Computed values

Task: estimate the r²SCAN ΔSCF on r²SCAN+rVV10 geometries result for a C atom (in C7H11Ru; bonded to 3 C and Ru; one of 2 alike) of the adsorbed product of the step O-H* + Ru(EtCp)(dmpd) → O-Ru(dmpd)* + EtCpH (dmpd = 2,4-dimethylpentadienyl) on SiO2(101) (α-cristobalite, single SiOH: 4.9 nm⁻²) (adsorbed at an areal density of 0.61/nm²) (remark: not checked against measurements; the product may have lower forms).
Answer: core-level C 1s binding-energy shift (relative to C bonded to 3 C and Ru in gaseous Ru(EtCp)(dmpd), 1.42, 1.43, 1.50 and 2.23 Å from its heavy neighbours) 0.54 eV, initial-state part of the C 1s shift (relative to C bonded to 3 C and Ru in gaseous Ru(EtCp)(dmpd), 1.42, 1.43, 1.50 and 2.23 Å from its heavy neighbours) 0.92 eV and final-state (screening) part of the C 1s shift (relative to C bonded to 3 C and Ru in gaseous Ru(EtCp)(dmpd), 1.42, 1.43, 1.50 and 2.23 Å from its heavy neighbours) -0.38 eV